First-principles data

Q: What does r²SCAN on HSE06 geometries give for a pair made of a N vacancy and a B vacancy (VN–VB) in zinc-blende BN (charge -1, spin 1/2, about Cs symmetry, nucleus: B with 4 N at 1.52 to 1.59 Å, 1.52 Å from the atom with the most spin, mean of 2 alike) (remark: in a test radical the isotropic part was over 25% off the all-electron value)?
A: The isotropic component of the boron-11 hyperfine interaction is -19.0 MHz and the ¹¹B anisotropic hyperfine constant b (A∥ = a + 2b) is 2.64 MHz.